DFT results

Y₄Ni₃ZrO₁₄ [R3̄m] by r²SCAN+U => ΔHf -2.58 eV atom⁻¹
ZnSb₂ [P2₁/c] by r²SCAN+rVV10 => ρ 5.61 g/cc, ΔE vs. competing phases -19 meV/atom, cohesive energy 2.48 eV atom⁻¹
FeSeS [Pmn2₁] by DD-r²SCANH with spin-orbit coupling => calculated Eg 1.47 eV
Mg₃Ta₆O₁₁ [P3̄m1], temperature: 300 by r2SCAN meta-GGA => largest eigenvalue of κ_lat (r2SCAN, phonon BTE, T = 300 K) 18.60 W/mK, average LTC at 300 K excluding isotope scattering, from r2SCAN Boltzmann transport calculations 17.13 W/mK, 4ph scattering rate Γ_4ph normalised by the total rate for heat-carrying modes at 300 K (BTE with r2SCAN force constants) 1.5 %, Λ50 at 300 K (phonon BTE, r2SCAN) 137.4 nm, r2SCAN phonon thermal conductivity in the a direction at 300 K from Boltzmann transport theory 18.60 W/mK, κ_lat,b (300 K, BTE, r2SCAN) 18.60 W/mK
HoAlB₄ [Pbam] by r2SCAN meta-GGA => average volume per atom 10.1 Å3/atom
wolframite-type scandium tantalate [P2/c] by r2SCAN meta-GGA => ΔHf -3.48 eV atom⁻¹
Ba2Mn3GaGeAs3 [P1] by r2SCAN meta-GGA (remark: the magnetic order is undecided) => maximum magnetic moment on an individual atom 4.02 μB, magnetisation μ0M 0.25 T, magnitude of the spin polarisation P at the Fermi energy 75 %, energy of the lowest non-ferromagnetic order relative to the ferromagnetic state -293 meV per magnetic atom
Zn₄Sn₂SeS₃Cl₈ [P2/c] by r²SCAN+rVV10 => calculated Kane energy EP of the lowest direct interband transition 0.48 eV